Simulation summary

r2SCAN predicts that a Sb_Mo center in molybdenum disilicide (I4/mmm) has a relaxation volume (225-site supercell) of 14.3 Å³, a distance from the defect atom to the nearest Si atom of 2.76 Å and a Bader charge of the Sb defect atom of 0.09 e.
RPBE ΔSCF on r2SCAN+rVV10 geometries predicts that a surface Cu atom (bonded to 9 Cu, and to O of the adsorbate; 0.1 Å above the adsorbate-free surface's top heavy atom) beside the adsorbed product of the step MoO2Cl* → MoO2* + Cl* (earlier: MoO2Cl2 dissociates at its bond to Cl) on bare Cu(111) (coverage 1.14 per nm²) (remark: its lab check passed, but had no case like this; the product may have lower forms) has a core-level Cu 2p3/2 binding energy (from the Fermi level, calibrated to one measured line) of 932.48 eV and a core-level Cu 2p3/2 binding-energy shift (relative to the substrate's own line) of -0.33 eV.
optB88-vdW//rev-vdW-DF2 predicts that the reaction CH3CH(CH2)O* → CH3CH(CH)O* + H* on Si/Ti-terminated C54-TiSi2(131) (axes a < b < c) (remark: not checked against measurements) has a reaction energy (each species adsorbed separately) of 0.40 eV.
ωB97X-D3(BJ) predicts that gaseous Co(CH3C(O)CHC(CH2)O)(acac) (acac: acetylacetonate) has a dipole moment of 0.53 D.
LDA predicts that gadolinium-doped Hf0.5Zr0.5O2, monoclinic P21/c polymorph, 12.5% cation-site substitution, 3.12% of O sites vacant as compensation (coherent with the (001) plane of the polar phase at -2% biaxial strain, in its own most stable orientation, one SQS supercell (Hf14Zr14Gd4O62)) (remark: not checked against measurements) has a mean static permittivity (at fixed strain) of 17.5, a static permittivity normal to the film (at fixed strain, with its long axis along the film's normal and its twofold axis in the film's plane) of 15.5, a mean optical permittivity of 5.05, a lowest principal static permittivity (at fixed strain) of 15.4, a middle principal static permittivity (at fixed strain) of 18.1 and a highest principal static permittivity (at fixed strain) of 19.1.
scalar-relativistic r2SCAN predicts that the Ti + Mn system (two neutral atoms in free space) (lowest electronic state found, interaction energy divided by the bare nuclear Coulomb repulsion) (remark: not checked against measurements) has a screening function (0.2 Å apart) of 0.260, a screening function (0.25 Å apart) of 0.201, a screening function (0.3 Å apart) of 0.154, a screening function (0.35 Å apart) of 0.120, a screening function (0.4 Å apart) of 0.0962 and a screening function (0.45 Å apart) of 0.0787.
optB88-vdW//r2SCAN+rVV10 gives the reaction Si(OH)(OtBu)3 → Si(OtBu)3* + OH* (Si(OH)(OtBu)3 = tris(tert-butoxy)(hydroxy)silane) on bare Mo(110) (1.12 nm² cell) (remark: not checked against measurements) a reaction energy (from the separated reactants to the adsorbed products, with the surface annealed) of -2.53 eV.
DD-PBE0 on HSE06 geometries predicts that a nearest-neighbor C_Si–O_N pair in β-silicon nitride (charge -2, spin 1/2, on the N site with 3 Si at a mean 1.74 Å, about C1 symmetry, nucleus: O with 2 Si at 1.59 to 1.64 Å, part of the defect, 2.4 Å from the atom with the most spin) has an isotropic ¹⁷O hyperfine coupling a of -27.0 MHz, an axial ¹⁷O hyperfine coupling b (A∥ = a + 2b) of -4.32 MHz, a quadrupole coupling eQVzz/h of ¹⁷O of -5.07 MHz and a net spin on the atom (in its Voronoi cell) of 0.029 electrons.
HSE06 on r2SCAN+rVV10 geometries predicts that antipolar orthorhombic (Pbca) HfO2 doped with 6.25 cat.% La, charge-compensated by oxygen vacancies on 1.56% of the O sites (σ = 0, single SQS configuration, Hf30La2O63) (remark: not checked against measurements) has an energy relative to the polar Pca21 phase of -5.5 meV per formula unit.
optB88-vdW//rev-vdW-DF2 gives the loss of a single Cl ligand (Al(acac)Cl2* → Al(acac)Cl* + Cl*) on NiAl(110) with mixed Al/Ni termination (acac: acetylacetonate) (remark: this method puts whole depositions too far uphill) a reaction energy (each species adsorbed separately) of -0.07 eV.
HSE06 on r2SCAN+rVV10 geometries gives Zn/O co-doped GaN (2.08% Zn on metal sites, 2.08% O on anion sites) constrained to the flat-layered hexagonal geometry (σ = 0, single SQS configuration, Ga47ZnN47O) (remark: not checked against measurements) an energy relative to the wurtzite phase of 476.6 meV per formula unit.
ωB97M-V/SMD//B3LYP-D4 gives the first saddle point on the reaction path for Si–N bond breaking by water with H3PO4 assistance in the water-solvated SiCN model cluster Si(CH2SiH3)(OH)2-NHSiH3 (3 further explicit waters, etchant at 1 mol/L, associative path; at this point: Si-O forms) a Si-N Wiberg bond order (bond to the leaving group) of 0.48, an intrinsic atomic orbital charge on the central Si of 1.76 e, an intrinsic atomic orbital charge on the leaving N of -0.93 e and a Si-O Wiberg bond order (forming bond) of 0.19.